rutile SnO2 (P42/mnm), Sn-site Ni, charge -1, spin 3/2, about D2h symmetry, nucleus: Sn with 6 O at 2.06 to 2.07 Å, 5.74 Å from the atom with the most spin, mean of 8 alike by DFT-HSE06 (remark: the ground state is unsure; the isotropic part lacks core polarization) -> A(¹¹⁹Sn) principal value (smallest in magnitude) 1.56 MHz, principal ¹¹⁹Sn hyperfine coupling constant of intermediate magnitude 1.94 MHz, principal ¹¹⁹Sn hyperfine coupling constant of largest magnitude 2.07 MHz